{"compound": "tetragonal Y₂PtO₅", "space_group": "P4₂/m", "method": "r²SCAN", "density [g/cm³]": 6.95, "energy above competing phases [meV/atom]": 109, "cohesive energy [eV/atom]": 6.16}
{"compound": "tetragonal Sr₂ScO₃Cl", "space_group": "P4/nmm", "method": "r2SCAN+rVV10", "shear modulus [GPa]": 50, "Young's modulus [GPa]": 126}
{"compound": "tetragonal Sr₄PbTe₅", "space_group": "I4/m", "method": "HSE", "calculated least direct gap [eV]": 2.44}
{"compound": "cubic Fe₂CoCu", "space_group": "Fm-3m", "system": "double counting: fixed, bands: pbesol, kelvin: 600", "method": "PBEsol+DMFT at 600 K with a fixed double counting, paramagnetic", "paramagnet's gap by DMFT [eV]": 0.0, "paramagnet's largest lasting local moment along one axis by DMFT [μB]": 2.36, "largest instantaneous local moment along one axis by DMFT [μB]": 2.65}
{"compound": "hexagonal Ca₂Cu₂S₃", "space_group": "P6₃/mmc", "method": "r²SCAN", "net moment [μB per atom]": 0.00}
{"compound": "orthorhombic NaBe₂BC₂", "space_group": "Pnma", "method": "HSE", "calculated band gap [eV]": 2.35}
{"compound": "FeSi2P4", "space_group": "Cm", "method": "r2SCAN+rVV10", "density [g/cm³]": 3.68, "cohesive energy [eV/atom]": 4.37}
{"compound": "tetragonal CsInO₂", "space_group": "I-42d", "method": "r2SCAN+rVV10", "relative energy of the α-NaFeO2-type form [meV per atom]": 9}
{"compound": "orthorhombic Ag₂SiSe₃", "space_group": "Cmc2₁", "system": "spin polarization neglected", "method": "r2SCAN+rVV10", "energy of formation [eV per atom]": -0.29}
{"compound": "hexagonal Cu₃MnGa₂Rh₂O₉", "space_group": "P-6m2", "method": "r2SCAN+U", "remark": "the magnetic order is undecided", "net moment [μB per atom]": 0.00}
{"compound": "triclinic U₃N₅", "space_group": "P-1", "method": "r²SCAN", "volume [Å³ per atom]": 14.3}
{"compound": "triclinic KNa₂MnGa₂O₆(OH)₄", "space_group": "P1", "method": "r²SCAN", "energy of formation [eV per atom]": -1.58}